ωB97X-D3(BJ) predicts that Cl + GeH4 → HCl + GeH3 (abstraction, gas phase) has a Cl-H distance (new bond, second product) of 1.28 angstrom, a Cl-H Mayer BO (bond formed, product 2) of 0.99 and a charge on the chlorine centre in the second product by Hirshfeld partitioning of -0.13 e.
HSE06-D3(BJ)//r2SCAN+rVV10 predicts that the reaction HfCl4 → HfCl3* + Cl* on dried amorphous SiO2 with 1.4 × 10¹⁴ free OH/cm² and strained, exposed surface Si (simulation cell cross-section 1.45 nm²) (remark: r2SCAN+rVV10 missed its lab check on barriers; one patch of a glass that a learned potential made; other bonds change too; the slab has a lower form) has a transition-state energy relative to the adsorbed state of 1.04 eV, a transition-state energy referenced to the reactants at infinite separation of -0.31 eV and a highest energy barrier from a minimum lying on the path itself of 1.33 eV.
r2SCAN with semicore states gives an O atom (bonded to 3 Ga at 1.86 to 1.93 Å) in amorphous InGaZnO4 (cooled at 3 K/ps) (defect-free, quenched sample 2) (remark: such values missed their lab check; a learned potential made the glass) a ¹⁷O QCC (C_Q) of 6.37 MHz.
HSE06 + Boltzmann transport with a constant mean free path gives tetragonal LaOsGe3 in I4mm (r2SCAN-optimized geometry) (remark: the same calculation in r2SCAN missed its lab check) an ordinary Hall effect (OHE) coefficient in a weak a-axis magnetic field at 295 K (negative for electrons) of 0.388 ×10⁻¹⁰ m³/C, a low-field ordinary Hall coefficient RH at 295 K for B ∥ c of 2.24 ×10⁻¹⁰ m³/C and a direction-averaged ordinary low-field Hall coefficient RH at 295 K (negative for electrons) of 1.00 ×10⁻¹⁰ m³/C.
RPBE predicts that monoclinic Ga2O3 in C2/m (β-gallia-type structure, axes b < c < a, β = 104°, in hydrostatic tension) has a hydrostatic tensile stress at a mean linear strain of 0.8% of 3.28 GPa, a hydrostatic tensile stress at a mean linear strain of 1.4% of 5.56 GPa, a hydrostatic tensile stress at a mean linear strain of 1.7% of 6.51 GPa, a hydrostatic tensile stress at a mean linear strain of 2% of 7.52 GPa, a hydrostatic tensile stress at a mean linear strain of 2.5% of 9.01 GPa and a hydrostatic tensile stress at a mean linear strain of 3% of 10.4 GPa.
scalar-relativistic r2SCAN gives an isolated neutral Ni–Tc atom pair (lowest state found, referenced to the free atoms) (remark: not checked against measurements; r2SCAN's free Tc atom has a configuration that isn't the lowest in CCSD(T)) a pair potential V(r) at r = 1.5 Å of 6.742 eV, a pair potential V(r) at r = 1.6 Å of 2.718 eV, a pair potential V(r) at r = 1.8 Å of -1.276 eV and a pair potential V(r) at r = 2 Å of -2.530 eV.
LAK on r2SCAN geometries predicts that heavily lead-doped silicon (Fd-3m, 3.12% of sites substituted, 1.5×10²¹ cm⁻³) (periodic dopants in the neutral charge state, lattice vectors of the r2SCAN-relaxed undoped host, spin-orbit effects omitted) (remark: the same calculation in HSE06 missed its lab check; other states lie between the host-like edges) has a calculated dopant-induced band-gap change ΔEg between host-derived band edges of -0.150 eV.
transition-state theory on RPBE with r2SCAN+rVV10's prefactor gives an isolated Ru adatom on Mo(110) (remark: the same calculation in r2SCAN+rVV10 missed its lab check on barriers) an adatom hop rate per path along the easy diffusion direction at 25 °C of 5.4 s⁻¹, an adatom hop rate per path along the easy diffusion direction at 100 °C of 1100 s⁻¹, an adatom hop rate per path along the easy diffusion direction at 250 °C of 500000 s⁻¹ and an adatom hop rate per path along the easy diffusion direction at 400 °C of 1.5e+07 s⁻¹.
r2SCAN-D4//rev-vdW-DF2 predicts that the sublimation Al2(OSiMe3)2H4(s) → Al2(OSiMe3)2H4(g) (molecular solid crystallizing in C2/c, primitive cell containing 2 formula units) (remark: the same calculation in rev-vdW-DF2 missed its lab check on differences between like compounds) has a static sublimation energy without vibrational contributions of 119.1 kJ/mol, a sublimation enthalpy at 298 K from the static energy with a −2RT correction of 114.2 kJ/mol and a D4 dispersion contribution to the static sublimation energy of 57.5 kJ/mol.
rev-vdW-DF2 predicts that the surface reaction TaBr5(ads) + SiI3(ads) → TaBr4(ads) + SiBrI3(ads) on Si-terminated TaSi2(10-12) (remark: this method missed its lab check; the barrier may be far too high, as the path may not begin at the reactant's lowest pose; only an estimate, as no saddle converged) has a barrier height from the separately adsorbed reactants of 1.12 eV.
r2SCAN+rVV10//rev-vdW-DF2 gives *BNB → *BN + *B over Ru(10-15) (remark: the same calculation in rev-vdW-DF2 missed its lab check) an ETS − EIS, with the adsorbed reactant as initial state of 1.26 eV.
r²SCAN predicts that a complex of a missing oxygen atom and a nitrogen-on-oxygen substitution (v(O)–N(O)) in m-HfO2 (lowest-energy configuration for each charge state) (remark: not checked against measurements) has a ΔV_rel (q = -1, EF = EV) of 1.4 Å³, a trace of the relaxation volume tensor for q = -1, EF at the CBM of 0.5 Å³, a change in formation energy per unit tensile biaxial strain in the (001) plane for charge state -1 with the Fermi level at the valence band maximum of -38 meV/% and a dE_f/dε (uniaxial stress ∥ [100], tensile ε > 0, q = -1, EF = E_VBM) of -55 meV/%.
r²SCAN predicts that Co segregated to the coincidence interface between Ru(0001) and TiN(001) (solute occupying an Ru site 1.2 Å from the interface plane, one per 1.01 nm², surface cells matched 16:11, rotated by 4.3°, TiN strained 3.1% and -0.2%) (remark: not checked against measurements; an idealized interface, with no sites tried inside the TiN) has an impurity segregation energy with respect to the substitutional position in bulk Ru (negative = attractive) of -0.46 eV.
r²SCAN predicts that a ~10 Å melt-quenched W2N barrier between hcp Ru(0001) contacts (lowest total energy among 3 small samples, stack order bottom → top, close-packed rows aligned parallel) (remark: this method missed its lab check; a learned potential made the glass; it has moments that may be an artifact) has a W_sep,rigid at the weakest cut of 5.01 J/m2, a work of separation with relaxation, at the weakest rigid cut of 4.44 J/m2, a rigid W_sep between the lower Ru and the W2N of 5.01 J/m2 and a rigid W_sep of the interface between W2N and upper Ru of 5.55 J/m2.
transition-state theory on rev-vdW-DF2//r2SCAN+rVV10 gives the reaction [C2H3O2]* + HfCp2Cl2 → Cl* + [C2H3O2]Hf(C5H5)2Cl* (HfCp2Cl2 = dichlorobis(cyclopentadienyl)hafnium) at a full inhibitor layer of acetic acid (bound by AcOH → C2H3O2* + ½ H2; 7.4 per nm²), less one molecule per cell, on clean (110) facet of W (cell footprint 1.48 nm², gas pressure set to 10 Pa) (remark: not checked against measurements; a structure isn't fully relaxed; an upper limit; from a constrained structure, not a true saddle; the true top may be higher; with estimated vibrations) a log10 of the reaction probability at 250 °C of -23.2.
rev-vdW-DF2//r2SCAN+rVV10 predicts that GeCl4 on an unpassivated Si(100) wafer surface, p(2×2) with buckled dimers (molecular adsorption, coverage 0.85 nm⁻²) (remark: the same calculation in r2SCAN+rVV10 missed its lab check; at best metastable, as a reacted form is lower in r2SCAN+rVV10) has an E_ads (negative for stable adsorption) of -0.47 eV.
transition-state theory on r2SCAN+rVV10 gives the reaction O-InMe2* + H2O → O-InMe(OH)* + CH4 (co-reactant's ligand exchange; following O-H* + InMe3 → O-InMe2* + CH4; the grafted In is bonded to one O and one OH of the surface) on hydroxylated rutile SnO2(110) at terminal and bridging OH coverages of 4.7 and 4.7 per nm² (periodic surface cell, 1.29 nm²) (remark: this method missed its lab check on barriers; a lower path may exist; sensitive to the slab's thickness) a log10 of the surface reaction rate constant in s⁻¹, starting from the adsorbed state, at 300 °C of 5.0 and a log10 of the surface reaction rate constant in s⁻¹, starting from the adsorbed state, at 400 °C of 6.3.
ωB97M-V//r2SCAN+rVV10 gives the reaction Zr* + 4 F* + 4 C2H6(g) → Zr vacancy + Zr(C2H5)4(g) + 4 HF(g) at a top Zr atom (originally bonded to 6 F) on (100) crystal plane of beta-phase ZrF4, as a surface (1.54 nm^2 surface supercell) (remark: r2SCAN+rVV10 missed its lab check on which materials etch) an overall reaction energy per atom removed of 13.68 eV.
transition-state theory on HSE06-D3(BJ)//r2SCAN+rVV10 gives the reaction MoCp2H2 → MoH(C5H5)2* + H* (MoCp2H2 = bis(cyclopentadienyl)dihydridomolybdenum) on a-Al2O3 with an OH site density of 7.2 sites/nm² (cell footprint 1.11 nm², gas pressure set to 10 Pa) (remark: r2SCAN+rVV10 missed its lab check on sticking probabilities; one patch of a glass that a learned potential made; the product can fall back, so it assumes a further step that takes 1 s; the slab has a lower form; with estimated vibrations) a lg(r_net / s⁻¹) per site, competing pathways excluded, T = 150 °C of -23.3, a lg(r_net / s⁻¹) per site, competing pathways excluded, T = 250 °C of -21.2, a lg(r_net / s⁻¹) per site, competing pathways excluded, T = 350 °C of -20.0 and a lg(r_net / s⁻¹) per site, competing pathways excluded, T = 450 °C of -19.2.
harmonic transition-state theory on r2SCAN+rVV10//rev-vdW-DF2 gives the reaction Co(CH2CHCH2)(CO)3* → Co(CO)3* + CH2CHCH2* on Co/Si-terminated CoSi(100) (remark: the same calculation in rev-vdW-DF2 missed its lab check on barriers; the slab's lower magnetic state isn't used) a lg(k_rev/s⁻¹) at 300 °C, site-normalised, unit coverages of -13.6 and a common logarithm of the reaction probability per molecule striking the surface from the gas at 300 °C of 0.0.
HSE06 predicts that Cd on Si's site in 3C-SiC in F-43m has a ZPL (e⁻ capture at q = 0) of 1.21 eV, a lattice relaxation energy for electron capture by the 0 charge state of 0.27 eV, a mean phonon energy of the q → q − 1 electron-capture transition with q = 0 of 70 meV, a lower limit on the Huang–Rhys factor for electron capture by a center of charge 0 of 3.8, a classical barrier for nonradiative electron capture in the 0 charge state of 0.81 eV and a peak photon energy emitted if electron capture by the 0 charge state is radiative of 0.94 eV.
LAK on r2SCAN geometries gives an In atom (bonded to 5 O; 3.29 Å from the defect) at interstitial H (charge -1; as a hydroxyl; nearest metals Zn at 2.4 Å, In at 2.6 Å, In at 2.6 Å, In at 3.0 Å and In at 3.0 Å) in amorphous In-Ga-Zn oxide (In:Ga:Zn = 4:2:3) (remark: such values missed their lab check, which had only other elements; a learned potential made the glass; it may ionize in a larger cell; metals trap two of the electrons, and in HSE06 such forms are almost never as stable as charge +1; includes a lasting rearrangement of the glass) a ¹¹⁵In quadrupolar coupling constant C_Q of 96 MHz.
RPBE on r2SCAN geometries gives tungsten diffusing by the vacancy mechanism in cubic Cu in Fm-3m (occupying the Cu lattice site, associated with a missing Cu atom) (remark: not checked against measurements) a barrier to long-range 3D migration of 1.11 eV, a highest transition-state energy among the impurity hops, referenced to the ground-state impurity–vacancy complex of 1.11 eV and an impurity–vacancy binding energy (positive if attractive) of 0.03 eV.
PBE0-D3(BJ)/SMD//B3LYP-D4 with no outer waters predicts that the aqueous equilibrium [Ti(OH)4(H2O)2] + C2H4O2 ⇌ [Ti(C2H3O2)(OH)3(H2O)] + 2 H2O (ligand, in any protonation state: acetate) (remark: not checked against measurements, and ωB97M-V/SMD's mean absolute error on binding constants is 8.1 log units) has a log10 equilibrium constant (25 °C) of 6.3.
PBEsol predicts that Sb on As's site in cubic BAs in F-43m (neutral) has an isotropic on-site force constant of Sb of 20.1 eV/Å².
RPBE//rev-vdW-DF2 gives the dissociation of SiCl2N(CH3)2* into SiClN(CH3)2* and Cl* on the Si-terminated TiSi(210) surface (lattice parameters b < c < a) (remark: not checked against measurements) an energy of reaction with all species adsorbed separately of -0.32 eV.
RPBE on rescaled r2SCAN geometries gives hexagonal Ti5Si3 in P6_3/mcm a ΔHf of -0.75 eV per atom. Measurements on it find a formation enthalpy of -580 kJ/mol (298 K).
HSE06 predicts that N occupying the oxygen site in amorphous 2:1:1 In-Ga-Zn oxide (O site originally coordinated by two Ga (1.86, 1.90 Å) and one In (2.05 Å), Fermi level at the CBM, referenced to ½N2 and ½O2) (remark: a learned potential made the glass; not checked against measurements, and a related check on crystals missed; one site in one model) has an E_f (q = +1) of 5.51 eV and an E_f (q = -1) of 4.12 eV.
r2SCAN+rVV10 gives anatase TiO2:Zn (1 Zn replacing Ti, 1 O vacancy, 12-formula-unit cell) (energetically most favorable arrangement found, stress-free monoclinic cell (Cm)) (remark: not checked against measurements) an ECoN(Zn) of 4.3, a max. Zn displacement from ideal site of 0.24 angstrom and a max. O displacement from ideal site of 0.92 angstrom.
LAK + Boltzmann transport with a constant mean free path predicts that ScPtP in Pnma (r2SCAN structure, axes b < a < c) (remark: not checked against measurements; its Fermi surface is small, so slight doping could change this greatly) has a three-axis-averaged transverse orbital Δρ/ρ(0) at Bℓ = 100 T nm (ℓ the mean free path) of 4.8 %, a three-axis-averaged transverse orbital Δρ/ρ(0) at Bℓ = 1000 T nm (ℓ the mean free path) of 210 %, an orbital magnetoresistance with field parallel to current (average of three axes, B times mean free path = 100 T nm) of 1.5 % and an orbital magnetoresistance with field parallel to current (average of three axes, B times mean free path = 1000 T nm) of 34 %.
HSE06 on r2SCAN+rVV10 geometries predicts that wurtzite AlN co-doped with Zn (8.33% of cation sites) and V (4.17% of cation sites) (σ = 0, Al42Zn4V2N48 SQS (one configuration), lowest path found for P reversal of 48 f.u., no constraint on the path) has a calculated band gap (at the transition state) of 2.40 eV.
r2SCAN with spin–orbit coupling + Boltzmann transport with a constant mean free path predicts that filled skutterudite BaOs4Sb12 (r2SCAN-optimized geometry) (remark: not checked against measurements) has a three-axis-averaged transverse orbital Δρ/ρ(0) at Bℓ = 100 T nm (ℓ the mean free path) of 3.5 %, a three-axis-averaged transverse orbital Δρ/ρ(0) at Bℓ = 1000 T nm (ℓ the mean free path) of 86 %, an orbital magnetoresistance with field parallel to current (average of three axes, B times mean free path = 100 T nm) of 1.4 % and an orbital magnetoresistance with field parallel to current (average of three axes, B times mean free path = 1000 T nm) of 24 %.